Calculated properties

Within DFT-r2SCAN, the (001) monoclinic wolframite-type cupric tungstate surface (10.0 Å thin film) (remark: not the ground state) is found to have an ionization potential of 7.69 eV.

the (010) silver thioaluminate surface (Pna21) (7.9 Å thin film) was studied in DFT (LDA), where its ionization potential equals 6.27 eV.

Within DFT-r2SCAN, the (010) Rb2Cu2ZrS4 surface (C2/m) (5.7 Å thin film) is found to have an ionization potential of 3.14 eV.

the (010) aluminum orthoniobate surface (P21212) (4.9 Å thin film) was studied in TASK, where its ionization potential equals 6.70 eV.

A film with its surfaces parallel to the (110) planes of BeSnSb2 (~11 Å thick, indexed on the ordered crystal's axes, outermost Sb replaced by As) was studied in HISS, where its ionization potential equals 5.16 eV.

A two-dimensional structure of Fe2Ga2S5 (P-3m1) (1-layer-thick film) was studied in DFT-r2SCAN (remark: not the ground state), where its ionization potential equals 4.32 eV.

A film with its surfaces parallel to the (111) planes of Ti3Te (roughly 7 Å in thickness, outermost Ti sites occupied by Hf) was studied in HSEsol+SOC, where its ionization potential equals 4.23 eV.

Within DFT-PBEsol, the (010) surface of ZnBi2F8 (C2/m) (11.0 Å film) is found to have an ionization potential of 7.64 eV.

the (001) HfSn2SiO8 surface (Immm) (10.0 Å thin film) was studied in DFT-HSE06, where its ionization potential equals 7.90 eV.

the (0001) MgNiO3 surface (R-3) (13.5 Å thin film) was studied in HISS, where its ionization potential equals 8.85 eV.

the (100) ordered Mg0.8Zn0.2Se surface (I-4m2) (4.1 Å thin film) was studied in BLYP, where its ionization potential equals 6.01 eV.

Within DFT (LDA), a two-dimensional structure of HfSn4S9Se (Cm) (1-layer-thick film) is found to have an ionization potential of 6.20 eV.

the (100) Sr2HfS4 surface (Pbam) (18.2 Å thin film) was studied in DFT-HSE06, where its ionization potential equals 5.72 eV.

Within DFT-PBEsol, the (0001) YBiO3 surface (R-3) (9.8 Å thin film) is found to have an ionization potential of 6.23 eV.

the (100) BeHg3Te4 surface (I-42m) (9.4 Å thin film) was studied in TASK, where its ionization potential equals 5.63 eV.

Within HSE06+D3(BJ), a two-dimensional structure of VPt3S2Se6 (Pm) (number of layers: 2) is found to have an ionization potential of 5.60 eV.